{"compound": "orthorhombic MnFe2Co2 (001) surface", "space_group": "Immm", "system": "film thickness 6.1 Å", "method": "PET-OMat-S (machine-learned potential)", "surface formation energy [J/m²]": 2.62}
{"compound": "orthorhombic CsI3 (010) surface", "space_group": "Pnma", "system": "film thickness 6.8 Å", "method": "SCAN", "remark": "doubtful: it includes the strain energy of another functional's geometry", "surface formation energy [J/m²]": 0.07}
{"compound": "orthorhombic CoNiGeSi (110) surface", "space_group": "Pmm2", "system": "film thickness 8.9 Å", "method": "SevenNet-0 (machine-learned potential)", "remark": "doubtful: the cells may differ in a second way, such as a distortion that only some of them made, so their differences needn't come from the stated change", "surface formation energy [J/m²]": 0.80}
{"compound": "Ni3Ga", "space_group": "Pm-3m", "system": "(111) surface, 8.1 Å film", "method": "WC", "remark": "doubtful: it includes the strain energy of another functional's geometry", "surface formation energy [J/m²]": 1.89}
{"compound": "trigonal RuIrCo (11-20) surface", "space_group": "P3m1", "system": "film thickness 6.6 Å", "method": "MACE-MPA-0 (machine-learned potential)", "surface formation energy [J/m²]": 2.57}
{"compound": "tetragonal ordered Sn0.5Si0.5O2 (100) surface", "space_group": "I-4", "system": "film thickness 13.1 Å", "method": "GGA-PBEsol", "surface formation energy [J/m²]": 0.72}
{"compound": "tetragonal CoPdNi (100) surface", "space_group": "I4mm", "system": "film thickness 3.9 Å", "method": "EAM (force field)", "surface formation energy [J/m²]": 1.99}
{"compound": "trigonal YScInN3 (11-20) surface", "space_group": "P3m1", "system": "film thickness 5.0 Å", "method": "PET-OMAD-S (machine-learned potential)", "surface formation energy [J/m²]": 2.28}
{"compound": "SrSnP", "space_group": "P4/nmm", "system": "(100) surface, 8.6 Å film", "method": "PW91", "remark": "doubtful: it includes the strain energy of another functional's geometry", "surface formation energy [J/m²]": 0.73}
{"compound": "Fe3NiB2", "space_group": "Fmm2", "system": "(110) surface, 7.2 Å film", "method": "DFT-LDA", "remark": "doubtful: it includes the strain energy of another functional's geometry", "surface formation energy [J/m²]": 3.32}
{"compound": "Ba2Mn2OSe2F2", "space_group": "I4/mmm", "system": "(100) surface, 6.4 Å film", "method": "AM05", "remark": "doubtful: it includes the strain energy of another functional's geometry", "surface formation energy [J/m²]": 0.78}
{"compound": "wurtzite InP (11-20) surface", "system": "film thickness 8.4 Å", "measured": "InP (F-43m): surface energy 0.86 J/m² (single crystal, (110) face, indentation bend fracture)", "method": "Vashishta (force field)", "surface formation energy [J/m²]": 0.52}
{"compound": "LaMn2Ge2", "space_group": "I4/mmm", "system": "(101) surface, 7.5 Å film", "method": "GGA-PBE", "remark": "doubtful: it includes the strain energy of another functional's geometry", "surface formation energy [J/m²]": 1.44}
{"compound": "NaTl-type LiZn (111) surface", "space_group": "Fd-3m", "system": "film thickness 10.5 Å", "method": "GGA-PBE", "surface formation energy [J/m²]": 1.32}
{"compound": "trigonal B2NP (11-20) surface", "space_group": "P3m1", "system": "film thickness 4.3 Å", "method": "GGA-PBEsol", "surface formation energy [J/m²]": 0.68}
{"compound": "tetragonal Cd5S2Se2Te (100) surface", "space_group": "I-4m2", "system": "film thickness 6.5 Å", "method": "GGA-PBEsol", "surface formation energy [J/m²]": 0.37}
{"compound": "tetragonal CuAlTe2 (110) surface", "space_group": "I-42d", "system": "film thickness 6.4 Å", "method": "GGA-PBE", "remark": "doubtful: it includes the strain energy of another functional's geometry", "surface formation energy [J/m²]": 0.32}
{"compound": "rhombohedral Y2ScInN4 (11-20) surface", "space_group": "R-3m", "system": "film thickness 6.7 Å", "method": "GGA-PBEsol", "remark": "doubtful: it includes the strain energy of another functional's geometry", "surface formation energy [J/m²]": 2.18}
{"compound": "rhombohedral TiNiSi4 (11-20) surface", "space_group": "R-3m", "system": "film thickness 7.3 Å", "method": "GGA-PBE", "remark": "doubtful: it includes the strain energy of another functional's geometry", "surface formation energy [J/m²]": 1.40}
{"compound": "Sc3Al2N5", "space_group": "C2/m", "system": "(100) surface, 6.9 Å film", "method": "r2SCAN meta-GGA", "surface formation energy [J/m²]": 1.95}
{"compound": "FeB-type TiSi (010) surface", "space_group": "Pnma", "system": "film thickness 10.9 Å", "method": "GGA-PBEsol", "surface formation energy [J/m²]": 2.19}
{"compound": "wurtzite InSb (11-20) surface", "space_group": "P63mc", "system": "film thickness 7.0 Å", "method": "GGA-PBEsol", "remark": "doubtful: it includes the strain energy of another functional's geometry", "surface formation energy [J/m²]": 0.41}
{"compound": "orthorhombic IrNiSi2 (010) surface", "space_group": "Pmc21", "system": "film thickness 11.9 Å", "method": "GGA-PBE", "surface formation energy [J/m²]": 2.59}
{"compound": "alpha-Zr (11-20) surface", "system": "film thickness 6.4 Å", "measured": "Zr (α (hcp), P63/mmc): mean surface energy 1.9 J/m²", "method": "EAM (force field)", "remark": "doubtful: the cell's symmetry or starting geometry may have kept it from a lower structure", "surface formation energy [J/m²]": 1.91}